Simulation summary

compound & system & theory & remark & Zr 3d5/2 CEBE (vs. vacuum, calibrated to one measured line) [eV] \\
\hline
hydroxyl-covered monoclinic ZrO2(-111) with a bridging OH density of 4.5 × 10¹⁴ cm⁻² & surface Zr atom (bonded to 6 O; 1.7 Å below the surface's top heavy atom; one of 3 alike) & PBEsol ΔSCF on r2SCAN+rVV10 geometries & its lab check passed, but had no case like this; its calibration, in a metal, may not carry over; less sure for a transition metal in a compound & 185.60 \\